Computed values

crystal	space group	theory	remark	result
Y2GeMoO8	#82	r2SCAN+D3(BJ)	-	E_form -2.95 eV atom⁻¹
HfTi5CN5	#156	r2SCAN+D3(BJ)-ATM	-	E_form -1.83 eV atom⁻¹
HfBaSb2O8	#12	r2SCAN+D3(BJ)-ATM	-	E_form -2.27 eV atom⁻¹
Ba2CaGaO	P4/mmm	AM05	doubtful: the cell and its end members may not have kept one structure	mixing energy relative to Ca3GaO and Ba3GaO in the Pm-3m structure 13.85 meV per atom